{"compound": "WAlO4", "space_group": "C2/m", "system": "P substituting for O (site 1 of 3), 12.5% P", "method": "r2SCAN-L", "computed largest spacing between adjacent energy levels near the Fermi level [eV]": 0.368, "computed E_LUMO − E_HOMO [eV]": 0.231}